Formula & Space group & Functional & Index of refraction at 589 nm for light polarized almost perpendicular to the ac-plane & n (λ = 589 nm, E at 15° to a) & n (λ = 589 nm, E at 32° to c) \\
\hline
C9H7ClN2 & P-1 & r²SCAN+rVV10 shifted to the HSE06 gap & 1.56 & 1.95 & 2.36 \\